Calculated properties

TeO(HO2)(OH)2⁻ (aq), seesaw, singlet, ligand bound by 1 O, protonated at O; ligand, in any protonation state: peroxide | ωB97M-V/SMD//B3LYP-D4 with no outer waters | WBI between Te and the ligand's donor O 0.43 | Te–oxo Wiberg bond index 1.03 | smallest Te–O(hydroxide) Wiberg bond index (WBI) 0.54 | max. WBI(Te–OH) 0.65